| formula | symmetry | case | theory | remark | result |
|---|---|---|---|---|---|
| gaseous WF2Cl3 | - | name: trichlorodifluorotungsten | ωB97M-V without VV10//ωB97X-D3(BJ) | not checked against measurements | mean static electronic polarizability 13.2 Å³ |
| bare non-crystalline InGaZnO4 | - | C atom (in C4H10In; bonded to 3 H and C; one of 2 alike) of reacted InEt3 (split into C4H10In (on O) and C2H5 (on In)), coverage 0.86 per nm² | r2SCAN on r2SCAN+rVV10 geometries | one small patch, and a learned potential made the glass; other products may be lower | Bader charge of C (ground state) -0.01 e; Bader charge of C (with the core hole, counting its charge) -1.10 e; adsorbate's gain of Bader electrons with the core hole (which overstates the charge transfer) 0.13; range of the initial-state C 1s shifts over the like atoms (highest less lowest) 0.13 eV |
| amorphous carbon-doped silicon oxide (SiCOH) with a methyl/Si molar ratio of one third (represented by Si30C10O55H30) | - | reaction Si-CH3 + NH3 → Si-NH2 + CH4 of one molecule with one Si-CH3 bond, at one 1.83 Å bond picked as typical, with the attacked Si bonded to 3 O and 1 C, and the leaving C to 3 H and 1 Si at angles of 108°, 112° and 113° to the bond | r2SCAN on r2SCAN+rVV10 geometries | the same calculation in r2SCAN+rVV10 missed its lab check on reaction energies; the glass is a bond-switching model | reaction energy (from the free gas and the empty glass, with the by-product removed to the gas, negative if favourable) -0.69 eV |
| adlayer of atomic Si on Mo/Si-terminated tetragonal MoSi2(110) | - | 1.25 nm² cell | rev-vdW-DF2 | lies above a mixture of thinner and denser layers in rev-vdW-DF2 | work function (5.6 per nm²) 4.79 eV; mean Bader charge per adsorbate (5.6 per nm²) -0.01 e; work function (8.0 per nm²) 4.61 eV; mean Bader charge per adsorbate (8.0 per nm²) -0.04 e |
| α-In2Se3-structured In2S3 single layer | - | at +1% biaxial strain, in a form with sixfold metals and the middle anion centred (AbCaB), on the polar form's lattice | HSE06 on r2SCAN+rVV10 geometries | not checked against measurements | energy relative to the polar form 175.38 meV per 5-atom cell |
| transfer of CH2CHCH from adsorbed Rh(CH2CHCH) to the Rh(211) surface, leaving a Rh adatom | - | - | harmonic transition-state theory on optB88-vdW//rev-vdW-DF2 | the same calculation in rev-vdW-DF2 missed its lab check on barriers; the saddle has no imaginary mode on a rigid slab | log10 of the forward rate constant in s⁻¹ (200 °C) 8.1; log10 of the forward rate constant in s⁻¹ (300 °C) 8.9; log10 of the forward rate constant in s⁻¹ (400 °C) 9.4; log10 of the backward rate constant in s⁻¹ (300 °C, per site at unit coverages) 10.7 |
| wurtzite GaN | P63mc | La on Ga's site, with the pure elements as reservoirs | rev-vdW-DF2 with HSE06 band edges | not converged with the cell's size; not checked against measurements | formation energy with Fermi level in mid gap 0.63 eV; most stable charge with Fermi level in mid gap 0.00 e |
| In-Ga-Zn oxide (amorphous, 2:1:1 metal atomic ratio) | - | In atom (neighbours O at 2.09, 2.14, 2.17, 2.23, 2.26 and 2.33 Å; nearest metal In at 3.23 Å), defect-free, quenched sample 5 | HSE06 ΔSCF on r2SCAN geometries | not checked against measurements; a learned potential made the glass | core-level In 3d binding-energy shift (relative to its element's mean in the defect-free film) 0.10 eV |
| Al5Mo | R-3c | Al self-interstitial (Al_i) | DFT (PBEsol) | the same calculation in r2SCAN missed its lab check on diffusion in compounds | migration barrier (in the basal plane) 0.25 eV; activation energy of diffusion, formation plus migration (in the basal plane, stoichiometric crystal at 300 °C) 4.74 eV |
| In-Ga-Zn oxide (amorphous, 10:1:1 metal atomic ratio) | - | In atom (bonded to 6 O; 3.24 Å from the defect) at interstitial H (charge -1; as H on metal; nearest metals In at 1.9 Å, In at 2.0 Å, Ga at 2.8 Å, Ga at 3.0 Å and In at 3.1 Å) | LAK on r2SCAN geometries | such values missed their lab check, which had only other elements; a learned potential made the glass; usually not the lowest form at this charge; the sign means little, as η is near 1 | quadrupole coupling C_Q of ¹¹⁵In 193 MHz |
| amorphous In-Ga-Zn oxide (In:Ga:Zn = 1:2:1) | - | In atom (neighbours O at 2.07, 2.22, 2.25, 2.26 and 2.31 Å; H at 1.88 Å; nearest metal Ga at 2.97 Å; 1.88 Å from the defect) at an O vacancy holding one H (charge -1; as H on metal; the missing O was bonded to 2 In and 1 Ga; nearest metals Ga at 1.6 Å, In at 1.9 Å, In at 2.3 Å, In at 3.2 Å and Zn at 3.3 Å) | DFT (r2SCAN) | not checked against measurements; a learned potential made the glass; metals trap two of the electrons, and in HSE06 such forms are almost never as stable as charge +1; without the cell's charged background, about 0.2 eV higher per unit of positive charge; with the core hole its sign may differ | initial-state In 1s binding-energy shift (relative to its element's mean in the defect-free film) 0.27 eV; initial-state In 1s binding-energy shift (relative to the same atom without the defect) -0.08 eV |
| bare (111) face of platinum | - | MoCl5 adsorbed, 1.07 nm² cell | transition-state theory on rev-vdW-DF2//r2SCAN+rVV10 | this method missed its lab check on desorption; includes a change of the surface's moments; its electronic state is in doubt | Arrhenius activation energy of molecular desorption (250 °C) 2.42 eV; log10 of the rate constant of molecular desorption in s⁻¹ (150 °C) -10.7; log10 of the rate constant of molecular desorption in s⁻¹ (250 °C) -5.1; log10 of the rate constant of molecular desorption in s⁻¹ (350 °C) -1.4; log10 of the rate constant of molecular desorption in s⁻¹ (450 °C) 1.2 |
| gas-phase ion-pair formation e⁻ + Hf(SiMe3)(OMe)3 → Hf(OMe)3⁺ + SiMe3⁻ + e⁻ | - | - | PBE0-D3(BJ)//ωB97X-D3(BJ) | not checked against measurements | thermochemical threshold energy at 0 K 7.97 eV |
| monoclinic HfO2 | P2_1/c | F at the O position (F_O), on the O site with 3 Hf neighbours at a mean 2.08 Å, net spin 1 μB at charge 0 and 0 μB at charge -1 | hybrid DFT (HSE06) | - | mass-weighted displacement ΔQ between the charge states (0/-1) 2.21 amu^½ Å; largest displacement of an atom between the charge states (0/-1) 0.13 Å |
| silicon dangling bond back-bonded to three nitrogen atoms near the interface of Si3N4 on polar GaN faces | - | 1.0 Å into the amorphous Si3N4 from interface 2, the N face, (000-1), of GaN against Si3N4 | hybrid DFT (HSE06) | one site in one model; this method missed its lab check | effective correlation energy U (charge 0) 0.17 eV |
| amorphous SiO2 with 4.1 OH per 100 Å² of surface | - | tetrakis(tert-butoxo)hafnium adsorbed on a full inhibitor layer of trimethoxy(propyl)silane (bound by Si(nPr)(OMe)3 + H* → SiC5H13O2* + CH4O; 2.8 per nm²), less one molecule per cell,, 1.45 nm² cell, gas at 10 Pa | transition-state theory on optB88-vdW//r2SCAN+rVV10 | not checked against measurements; crowded by its periodic images; one patch of a glass that a learned potential made; the slab has a lower form; with estimated vibrations | log10 of the equilibrium fractional coverage by the intact molecule, ignoring reactions (250 °C) -4.3 |
| Al-doped polar orthorhombic ZrO2 (Pca2₁) with Al on 6.25% of cation sites and charge-compensating vacancies on 1.56% of O sites | - | clamped to the polar phase's (001) plane at 0% biaxial strain, in its own lowest orientation, one quasi-random Zr30Al2O63 cell | DFT (r2SCAN) | not checked against measurements | shortest edge of the pseudocubic cell 5.054 Å; middle edge of the pseudocubic cell 5.082 Å; longest edge of the pseudocubic cell 5.276 Å |
| RuAl | Pm-3m | in tension along [111], other stresses relaxed | DFT (PBEsol) | not checked against measurements; in r2SCAN an instability sets in before the peak | engineering tensile strain at the peak stress 17.5 % |
| gas-phase reaction Fe(CO)4(PF3) → Fe(CO)3(PF3) + CO | - | - | PBE0-D3(BJ) | - | Fe-C distance to the leaving ligand in the reactant 1.790 Å; total Wiberg-Mayer bond order to the leaving ligand 0.78; relaxed force constant of the bond that breaks 303 N/m; Bader charge on the leaving ligand in the reactant -0.13 e; electronic dissociation energy to unrelaxed fragments 245 kJ/mol |
| N on O's site with added H near the interface of amorphous HfO2 on amorphous In3GaZn2O8 | - | 6.4 Å into the amorphous In3GaZn2O8 from interface 1 | TASK | one site in one model; one charge is only metastable; the glass itself may hold the carrier; the passivant doesn't stay bonded at the defect; the same calculation in HSE06 missed its lab check | transition level above valence band of amorphous In3GaZn2O8 (+1/0) -0.12 eV |
| the gas-phase reaction Co(MeCp)(chd) + H2 → CoH(chd) + MeCpH | - | chd: 1,3-cyclohexadiene | ωB97M-V//PBE0-D3(BJ) | not checked against measurements; unsure, as CCSD(T) disagrees | reaction enthalpy at 298 K 184.7 kJ/mol; Gibbs energy of reaction at 298 K and 1 bar 156 kJ/mol; Gibbs energy of reaction at 500 K and 1 bar 136 kJ/mol; Gibbs energy of reaction at 700 K and 1 bar 118 kJ/mol |
| Ti5Si3 | P63/mcm | 0.2 at.% excess Si | PBEsol + transition-state theory with r2SCAN vibrations | the same calculation in r2SCAN missed its lab check on diffusion in compounds; a lower path may exist | Arrhenius activation energy at 300 °C of the net-transport (not tracer) diffusivity of whole formula units (along c) 3.82 eV; log10 of the net-transport (not tracer) diffusivity of whole formula units in cm²/s at 100 °C (along c) -50.0; log10 of the net-transport (not tracer) diffusivity of whole formula units in cm²/s at 300 °C (along c) -32.7; log10 of the net-transport (not tracer) diffusivity of whole formula units in cm²/s at 400 °C (along c) -27.7 |
| a-InGaO (In:Ga = 3:1) | - | O atom (bonded to 3 In and 1 Ga at 1.87 to 2.51 Å), defect-free, quenched sample 1 | LAK on r2SCAN geometries | such values missed their lab check; a learned potential made the glass | quadrupole coupling C_Q of ¹⁷O -3.16 MHz |
| Ti-doped m-HfO2 (P21/c), 6.25 cat% Ti | - | clamped to the polar phase's (111) plane at +3% biaxial strain, in its own lowest orientation, one quasi-random Hf30Ti2O64 cell | r2SCAN+rVV10 | - | mean Bader charge of Ti 2.35 e; mean Bader charge of Hf 2.72 e; mean Bader charge of O -1.35 e |
| P21/c-phase ZrO2 with 3.12% of the cation sites taken by Sc and 1.56% of the anion sites taken by F | - | stress-free, one quasi-random Zr31ScO63F cell | r2SCAN+rVV10 | - | density 5.774 g/cm³; effective polar phonon frequency 350 cm-1 |
| gas-phase reaction ZnH(tBu) → ZnH + tBu | - | - | r2SCAN-D4//PBE0-D3(BJ) | the same calculation in ωB97M-V missed its lab check | bond dissociation enthalpy at 298 K 221.9 kJ/mol |
| Si(CH3)2(NH2)–NHSiH3 + H2O (aqueous Si–N cleavage assisted by H3PO4, SiCN cluster model) | - | 3 further explicit waters, etchant at 1 mol/L, associative path | r2SCAN-D4/SMD//B3LYP-D4 | this method missed its lab check; ωB97M-V's Si-N barriers are far below those from measured etch rates | Gibbs energy barrier at 25 °C (largest rise from the reactants or any minimum reached first) 40.6 kJ/mol; log10 of the Eyring rate per bond in s⁻¹ (25 °C, 1 mol/L of etchant) 5.7 |
| Sb replacing Si at the Σ5 (310) symmetric tilt boundary about [001] in fluorite-structured CoSi2 | - | one solute atom per 0.89 nm² | RPBE | not checked against measurements; the host has moments that may be an artifact; the fracture surfaces are metastable | Rice-Wang change in the work of separation per solute atom (negative if embrittling) (solute at its most stable site on either fracture surface) -1.86 eV |
| polar orthorhombic (Pca21) ZrO2 with Ni on 6.25% of the cation sites and compensating vacancies on 3.12% of the O sites | - | stress-free, one quasi-random Zr30Ni2O62 cell, single domain, axis 1 the long one and 3 along the polarization as counted from fluorite | hybrid DFT (HSE06) | not checked against measurements | piezoelectric constant d33 -0.5 pm/V; piezoelectric constant d31 -2.4 pm/V; piezoelectric constant d32 -2.7 pm/V; piezoelectric constant d15 -1.9 pm/V; piezoelectric constant d24 9.8 pm/V; piezoelectric constant d33,f of a clamped film (along c) -1.95 pm/V |
| LaCl3 bulk | P63/m | etch reaction LaCl3(s) + 2 Hacac(g) → LaCl(acac)2(g) + 2 HCl(g) | HSE06-D3(BJ)//r2SCAN+rVV10 | only r2SCAN+rVV10 has a lab check's verdict | overall reaction energy per atom removed 2.82 eV |
| (-111)-oriented monoclinic ZrO2 after surface hydroxylation (4.5 × 10¹⁴ OH/cm² in bridging sites) | - | surface Zr atom (bonded to 7 O; 1.6 Å below the adsorbate-free surface's top heavy atom) beside reacted H2O2 (split into HO2 (on Zr) and H (on O)), coverage 0.75 per nm² | r2SCAN+rVV10 | other products may be lower | shortest bond length Zr-O 2.03 Å; longest bond length Zr-O 2.44 Å |
| gas-phase dissociative ionization e⁻ + InH(NMe2)2 → InH(NMe2)⁺ + NMe2 + 2 e⁻ | - | - | B2GP-PLYP-D3(BJ)//ωB97X-D3(BJ) | not checked against measurements | thermochemical threshold energy at 0 K 8.94 eV |